First-principles data

reaction SiI* + H* → HI* + Si* on Ru/Si-terminated CsCl-type RuSi(110) by rev-vdW-DF2 (remark: this method missed its lab check) → activation barrier from the separately adsorbed reactants 1.44 eV
Langmuir–Hinshelwood step Al(CH3CH(CH2)CH3)* + H* → Al* + CH3CH(CH3)CH3* on NiAl(110) (Al/Ni termination) by rev-vdW-DF2 (remark: this method missed its lab check) → activation barrier from the separately adsorbed reactants 1.73 eV